DFT results

| Crystal | Space group | Case | Theory | Remark | Result | measured |
|---|---|---|---|---|---|---|
| ordered Si0.5Sn0.5(010) slab | Amm2 | 8.4 Å film, hydrogen-capped | DFT-LDA | - | valence band maximum below the vacuum level 4.63 eV | - |
| Ge2SiN4 | Cc | In_Ge (site 1 of 2), 1 in 8 | MACE-MPA-0 (machine-learned potential) | - | energy of substitution 1.58 eV | - |
| Mg6O5S | P2/m | V_O^{×} (site 2 of 3), 24-atom cell, from the pure elements | MACE-MPA-0 (machine-learned potential) | - | defect formation enthalpy ΔH_f 6.82 eV | - |
| CSi3 | R3m | Sb_C, 1 in 7 | PBE+D3(BJ) | - | N(E) within ~0.4 eV of E_F 0.184 states/eV per atom | - |
| 4H-silicon carbide | - | N_C (site 2 of 2), 1 in 16 | HSE06 hybrid DFT | - | calculated largest E_g near the Fermi energy 2.217 eV; calculated energy gap between occupied and unoccupied states 0.000 eV | undoped SiC (4H, P63mc): band gap 3.23 eV (300 K) |
| magnesium germanium nitride(11-20) slab | P3m1 | 6.4 Å film | SevenNet-0 (machine-learned potential) | - | surface formation energy 1.09 J/m^2 | - |
| CaBi2(001) slab | Cmcm | 9.0 Å film | revPBE+D3(BJ) | - | workfunction 3.39 eV | - |
| elemental silver | - | (0001) thin film, about 14 Å thick, with Rh for the outermost Ag | GGA-PBE | doubtful | magnetic moment 0.22 μ_B/atom | - |
| Be3PAs | Pmm2 | - | r2SCAN meta-GGA | - | V/N 13.9 Å³/atom | - |
| AgNiAu2Sn2 | Cmcm | - | WC | - | N(E) within ~0.4 eV of E_F 0.519 states/eV per atom | - |
| cadmium(II) oxide | Fm-3m | F_O, 1 in 16 | SevenNet-0 (machine-learned potential) | - | energy of substitution -0.81 eV | - |
| NaLiH2 | P4/mmm | - | GGA-PBEsol | - | theoretical density 1.198 g/cc; average nearest-neighbour interatomic distance 2.224 Å; mean bond length at the Li site for 6-fold coordination 2.229 Å; mean bond length at the Na site for 6-fold coordination 2.229 Å | - |